DFT results

## Hg3CdSe4 (R3m, rhombohedral)
DFT-HSE06 results
remark: doubtful: it includes the strain energy of another functional's geometry
heat of formation: -0.42 eV atom⁻¹